Simulation summary

1. methylated amorphous SiO₂ as a model for SiOCH, with 2.8 Si–CH₃ nm⁻² and 1.4 OH nm⁻², tetrakis(dimethylamido)zirconium adsorbed, 1.45 nm² surface unit cell, gas-phase pressure of 10 Pa: transition-state theory on ωB97M-V//r²SCAN+rVV10 (remark: not checked against measurements; one patch of a glass that a learned potential made; the slab may have a lower form) log10(equilibrium coverage) of the molecularly adsorbed species at 250 °C, as a fraction of sites and with reactions neglected -6.2
2. bare Ru(0001), H2O adsorbed on a full inhibitor layer of butanethiol (bound by BuSH → C4H9S* + ½ H2; 5.7 per nm²), 1.57 nm² cell, gas at 10 Pa: transition-state theory on optB88-vdW//r²SCAN+rVV10 (remark: r2SCAN+rVV10 missed its lab check on layers' densities and losses) log10(equilibrium coverage) of the molecularly adsorbed species at 250 °C, as a fraction of sites and with reactions neglected -11.8
3. TiN(111) with θ(O) = 1 at the next N sites and θ(H) = 1/3 on top of the O, dicarbonyl(methylcyclopentadienyl)(nitrosyl)molybdenum adsorbed, 0.93 nm² surface unit cell, gas-phase pressure of 10 Pa: transition-state theory on r²SCAN+rVV10 (remark: not checked against measurements) log10(equilibrium coverage) of the molecularly adsorbed species at 250 °C, as a fraction of sites and with reactions neglected -6.1
4. β-Si₃N₄(0001) with 6.0 OH/nm² and 6.0 NH/nm², MoO2Cl2 adsorbed on a full inhibitor layer of (dimethylamino)trimethylsilane (bound by SiMe3(NMe2) + H* → SiC3H9* + C2H7N; 2.0 per nm²), less one molecule per cell,, 1.50 nm² surface unit cell, gas-phase pressure of 10 Pa: transition-state theory on rev-vdW-DF2//r²SCAN+rVV10 (remark: not checked against measurements; the slab has a lower form; with estimated vibrations) log10(equilibrium coverage) of the molecularly adsorbed species at 400 °C, as a fraction of sites and with reactions neglected -8.9
5. amorphous Si₂N₂O substrate exposing 1.7 NH₂, 3.4 OH and 3.4 NH sites per square nanometer, GeH4 adsorbed, 1.18 nm² surface unit cell, gas-phase pressure of 10 Pa: transition-state theory on rev-vdW-DF2//r²SCAN+rVV10 (remark: not checked against measurements; one patch of a glass that a learned potential made; the slab has a lower form) log10(equilibrium coverage) of the molecularly adsorbed species at 250 °C, as a fraction of sites and with reactions neglected -8.6
6. Cu (111), bare, bis(cyclopentadienyl)cobalt adsorbed on a full inhibitor layer of acetylacetone (enol) (bound by Hacac → C5H7O2* + ½ H2; 2.7 per nm²), less one molecule per cell,, 1.48 nm² surface unit cell, gas-phase pressure of 10 Pa: transition-state theory on r²SCAN+rVV10 (remark: not checked against measurements; with estimated vibrations) log10(equilibrium coverage) of the molecularly adsorbed species at 250 °C, as a fraction of sites and with reactions neglected -3.1
7. hydroxylated m-ZrO₂(1̄11) with 4.5 × 10¹⁴ bridging OH/cm², tricarbonyl(trimethylenemethane)ruthenium adsorbed on a full inhibitor layer of aniline (bound by aniline + OH* → C6H6N* + H2O; 2.3 per nm²), less one molecule per cell,, 1.33 nm² surface unit cell, gas-phase pressure of 10 Pa: transition-state theory on optB88-vdW//r²SCAN+rVV10 (remark: not checked against measurements; with estimated vibrations) log10(equilibrium coverage) of the molecularly adsorbed species at 250 °C, as a fraction of sites and with reactions neglected -2.5
8. amorphous TiO₂ with 4.1×10¹⁴ OH/cm², tris(acetylacetonato)ruthenium adsorbed, 1.46 nm² surface unit cell, gas-phase pressure of 10 Pa: transition-state theory on optB88-vdW//r²SCAN+rVV10 (remark: not checked against measurements; a lower, reacted state exists; one patch of a glass that a learned potential made) log10(equilibrium coverage) of the molecularly adsorbed species at 250 °C, as a fraction of sites and with reactions neglected -1.2
9. amorphous Al2O3 with 7.2 OH per nm², HfCl4 adsorbed on a full inhibitor layer of (dimethylamino)trimethylsilane (bound by SiMe3(NMe2) + H* → SiC3H9* + C2H7N; 2.7 per nm²), less one molecule per cell,, 1.11 nm² cell, gas at 10 Pa: transition-state theory on ωB97M-V//r²SCAN+rVV10 (remark: not checked against measurements; one patch of a glass that a learned potential made; the slab has a lower form; with estimated vibrations) log10(equilibrium coverage) of the molecularly adsorbed species at 250 °C, as a fraction of sites and with reactions neglected 0.0
10. Mo (110), bare, MoCl5 adsorbed on a full inhibitor layer of tris(dimethylamino)(methyl)silane (bound by SiMe(NMe2)3 → SiC5H15N2* + C2H6N*; 1.3 per nm²), less one molecule per cell,, 1.54 nm² surface unit cell, gas-phase pressure of 10 Pa: transition-state theory on rev-vdW-DF2//r²SCAN+rVV10 (remark: not checked against measurements; its electronic state is in doubt; with estimated vibrations) log10(equilibrium coverage) of the molecularly adsorbed species at 400 °C, as a fraction of sites and with reactions neglected 0.0
11. AlN(0001), with NH2 on three in four of the top Al atoms and NH3 on the rest, (benzene)(1,3-cyclohexadiene)ruthenium adsorbed, 1.00 nm² cell, gas at 10 Pa: transition-state theory on ωB97M-V//r²SCAN+rVV10 (remark: not checked against measurements; the polar slab has an unscreened field) log10(equilibrium coverage) of the molecularly adsorbed species at 250 °C, as a fraction of sites and with reactions neglected -7.0
12. amorphous WO3 with 4.1 OH per nm² (a model of tungsten's native oxide), tricarbonyl(trimethylenemethane)ruthenium adsorbed on a full inhibitor layer of (dimethylamino)trimethylsilane (bound by SiMe3(NMe2) + H* → SiC3H9* + C2H7N; 2.7 per nm²), 1.46 nm² cell, gas at 10 Pa: transition-state theory on optB88-vdW//r²SCAN+rVV10 (remark: not checked against measurements; one patch of a glass that a learned potential made; with estimated vibrations) log10(equilibrium coverage) of the molecularly adsorbed species at 250 °C, as a fraction of sites and with reactions neglected -8.5